formula & theory & distance to the nearest Au atom (at its lowest site) [Å] & height above the clean surface's outermost atom (at its lowest site) [Å] & Bader charge (at its lowest site) [e] & magnitude of its Hirshfeld spin moment (at its lowest site) [μB] & energy in the hcp hollow less that in the fcc hollow [eV] \\
\hline
isolated Co adatom on strained Au(111) (in-plane ε$_{xx}$ = ε$_{yy}$ = −1.5%) & r2SCAN+rVV10 & 2.51 & 1.83 & 0.50 & 2.18 & 0.019 \\